Calculated properties

crystal; space group; case; method; remark; result
Zn₃GaAl₅Se₁₀S₂; C2, monoclinic; -; r²SCAN+rVV10; -; magnetic moment 0.00 μB/atom
AgInGeSe₂S₂ (100) surface; C2, monoclinic; -; DFT-r2SCAN; -; E_surf 0.39 J/m2
LiBaCuF₆; P312, trigonal; -; r²SCAN+U; the magnetic order is undecided; magnetic moment 0.00 μB/atom
NiPb (001) surface; P4/nmm, tetragonal; -; DFT-r2SCAN; on the first side of (001), nearest to Ni and Pb; "DFT-r2SCAN reaction barrier for H₂ dissociation starting from the free molecule and clean surface 1.68 eV; E_TS for H₂ dissociation in r2SCAN 1.68 eV"
Mg₃In₂Sn₃As₈ (221) surface; P-42m, tetragonal; -; r²SCAN+rVV10; perhaps lowered by a distortion; E_surf 0.82 J/m2
La₁₀Os₇Ir₃Si₁₀; P-4m2, tetragonal; -; DFT-r2SCAN; -; "shear modulus μ 47 GPa; elastic modulus 117 GPa"
Sr4Sm4Ga3AlO16; P1; -; rev-vdW-DF2; -; "density 6.21 g/cm^3; decomposition energy ΔE_d (compound minus competing phases) 10 meV/atom"
Th₃Ni; Cmcm, orthorhombic; no spin; DFT-r2SCAN; -; "shear modulus μ 34.3 GPa; elastic modulus 88.2 GPa"